First-principles data

With DFT (r2SCAN), we obtain for monoclinic Y2O3 a magnetic moment per atom of 0.00 Bohr magnetons per atom. With r²SCAN+U, we obtain for rhombohedral VMoO3 [R3c, rhombohedral] a maximum local magnetic moment of 1.63 μ_B, a net magnetization of 0.00 T and an energy gain of the FM state over the most stable alternative spin configuration of -93 meV per magnetic atom. Calculations on cubic HfB12 [Fm-3m, cubic] with DFT-PBE yield a calculated density of 5.08 g cm⁻³, a ΔE vs. competing phases of 43 meV per atom, a cohesive energy per atom of 6.45 eV atom⁻¹ and a density of states at the Fermi level of 0.10 per eV per atom. Calculations on CaCdSi2O6 [C2/c] with DFT (r2SCAN) yield a bulk modulus of 102 GPa.